Calculated properties

At the r2SCAN+rVV10 level, the interface between Ba (110) and Nb₂O₅ (111) (B-type pentoxide structure) shows a spacing of 0.56 Å.

At the r2SCAN+rVV10 level, the interface between Fe (110) and Ta-terminated Ta₂N (0001) (ε-Fe2N structure) shows a spacing of 2.16 Å.